Computed values

C8H7NO3S (P21/m) | r2SCAN+rVV10 shifted to the HSE06 gap | energy at which direct absorption first reaches 1 per micrometre 4.62 eV | calculated offset of the absorption onset above the band gap 0.04 eV | energy at which direct absorption first reaches 10 per micrometre 4.88 eV | direct optical absorption coefficient α at λ = 589 nm 0.00 per μm | ideal solar cell efficiency for a 0.5 μm thick absorber with direct absorption only 0.0 %
Sc5Sn3Si (P63/mcm) | r2SCAN meta-GGA | avg. Bader vol. (Sc) 12.7 Å^3 | avg. Bader vol. (Sn) 36.3 Å^3 | avg. Bader vol. (Si) 24.8 Å^3
VCr<sub>2</sub>AlB<sub>4</sub> (Pmmm) | r2SCAN meta-GGA | elastic constant C<sub>44</sub> 195 GPa | elastic constant C<sub>55</sub> 197 GPa | elastic constant C<sub>66</sub> 232 GPa
Sr<sub>2</sub>LaAgTe<sub>4</sub> (P2/m) | r2SCAN+rVV10 | electron DOS effective mass 0.76 m_0 | conduction-band effective DOS at 300 K 1.7e+19 per cm³ | E<sub>CB2</sub> − E<sub>CB1</sub> 1.17 eV | m<sub>h</sub>* 0.59 m_0 | hole DOS effective mass 1.0 m_0 | hole effective density of states (Nv) at 300 K 2.6e+19 per cm³
Mn<sub>2</sub>VO<sub>5</sub> (C2/c) | r2SCAN+U | CBM effective mass 1.10 m_0
Rb<sub>3</sub>DyTa<sub>2</sub>O<sub>8</sub> (P-3m1) | r2SCAN meta-GGA | formation energy from the elements -2.9 eV/atom
C<sub>12</sub>H<sub>9</sub>Br<sub>2</sub>NO<sub>2</sub>S (P-1) | r2SCAN+rVV10 | S NQCC (absolute value) 8.82 MHz | highest ν<sub>NQR</sub>(S) 4.44 MHz
Rb4Au2ICl (P2/m) | r2SCAN+rVV10 | nearest-neighbour bond length d(Rb–Cl) 3.37 Å | nearest-neighbour bond length d(Rb–Au) 3.38 Å | nearest-neighbour bond length d(Rb–I) 3.53 Å